formula & case & theory & remark & total energy referenced to the monoclinic film [meV per formula unit] \\
\hline
t-ZrO$_2$:La (P42/nmc) with 12.5% La on the cation sublattice and 3.12% charge-compensating V_O on the O sublattice & +2% biaxial strain relative to the polar phase's (111) plane, lowest-energy orientation for this phase, one Zr$_{28}$La$_4$O$_{62}$ SQS cell & r²SCAN+rVV10 & this method missed its lab check; the tetragonal cell is distorted, and is tetragonal only on average & -54.8 \\
t-Hf$_{0.5}$Zr$_{0.5}$O$_2$:Al (P42/nmc) with 12.5% Al on the cation sublattice and 3.12% charge-compensating V_O on the O sublattice & -2% biaxial strain relative to the polar phase's (111) plane, lowest-energy orientation for this phase, one Hf$_{14}$Zr$_{14}$Al$_4$O$_{62}$ SQS cell & r²SCAN+rVV10 & this method missed its lab check; the monoclinic phase is strongly distorted; the tetragonal cell is distorted, and is tetragonal only on average & -48.5 \\
ZrO$_2$:(Al,Ta) in the polar Pca2₁ phase, on 6.25% and 6.25% of cation sites respectively & +2% biaxial strain relative to the polar phase's (001) plane, lowest-energy orientation for this phase, one Zr$_{28}$Al$_2$Ta$_2$O$_{64}$ SQS cell & GGA-PBEsol & not checked against measurements & 65.7 \\
polar orthorhombic (Pca21) ZrO2 with La on 6.25% of the cation sites and compensating vacancies on 1.56% of the O sites & clamped to the polar phase's (111) plane at +3% biaxial strain, in its own lowest orientation, one quasi-random Zr30La2O63 cell & HSE06 on r²SCAN+rVV10 geometries & not checked against measurements & 48.0 \\
lanthanum-doped HfO$_2$, antipolar orthorhombic phase (Pbca), 12.5% of cation sites doped, 3.12% of oxygen sites vacant as compensation & +2% biaxial strain relative to the polar phase's (111) plane, lowest-energy orientation for this phase, one Hf$_{28}$La$_4$O$_{62}$ SQS cell & LDA & not checked against measurements & -23.3 \\
t-ZrO$_2$:Ga (P42/nmc) with 12.5% Ga on the cation sublattice and 3.12% charge-compensating V_O on the O sublattice & -2% biaxial strain relative to the polar phase's (111) plane, lowest-energy orientation for this phase, one Zr$_{28}$Ga$_4$O$_{62}$ SQS cell & r²SCAN & the same calculation in r2SCAN+rVV10 missed its lab check; the monoclinic phase is strongly distorted; the tetragonal cell is distorted, and is tetragonal only on average & -41.6 \\